Computed values

* La4Ag2As4SO in Cm: DFT (PBEsol) theoretical band-gap energy 0.22 eV
* Cu2InAlS2Se2 in C2: TM theoretical band-gap energy 0.73 eV
* Fe5Al6 in Immm: MGGAC theoretical band-gap energy 0.00 eV
* LaRh2Si2N in I4/mmm, (100)-oriented surface, 8.0 Å film: HSE06 hybrid DFT theoretical band-gap energy 0.00 eV
* AgZn2BO4 in I-42m, (100)-oriented surface, 9.5 Å film: HSE03 theoretical band-gap energy 1.88 eV
* ZnInNO in Pca2_1, (100)-oriented surface, 14.7 Å film: HSE06 hybrid DFT theoretical band-gap energy 1.38 eV
* Hg-Cd compound HgCd2 in I4/mmm: r²SCAN+rVV10 theoretical band-gap energy 0.00 eV
* La-Pd-In compound La6PdIn2 in P-62m: HSE06 hybrid DFT theoretical band-gap energy 0.00 eV